Computed values

According to r²SCAN+rVV10, rhombohedral V₃MoO₆ (R3) has a B_0 of 217 GPa.
According to r²SCAN+U, calcium-ferrite-type CaCo₂O₄ has a B_0 of 216 GPa.